DFT results

Calculations on Hg2 Mg2 S3 Se1 in R3m (-1% equibiaxial strain in (11-20)) with MACE-MPA-0 (machine-learned potential) yield a strain-induced change in total energy of 1.215 meV/atom and an average in-plane normal stress (+ tensile, − compressive) of -0.744 GPa.
With PET-MAD-S 1.6+D3(BJ) (machine-learned potential), we obtain for ScAlN2 in P-4m2 (+1% biaxial strain in the (110) plane) a strain-induced change in total energy of 1.478 meV/atom and an average in-plane normal stress (+ tensile, − compressive) of 1.787 GPa.
Calculations on NaAl2S3I in Cm (-1.5% biaxial strain in the (001) plane) with DFT (PBEsol) yield a strain-induced change in total energy of 2.423 meV/atom and an average in-plane normal stress (+ tensile, − compressive) of -1.012 GPa.
With MACE-MPA-0 (machine-learned potential), we obtain for paramontroseite vanadium dioxide (+2% (001) biaxial strain, out-of-plane dimension fixed) (remark: doubtful: it relaxed to a cell whose proportions differ from the given one's by over 8%) a strain-induced change in total energy of 10.28 meV/atom and an average in-plane normal stress (+ tensile, − compressive) of 6.964 GPa.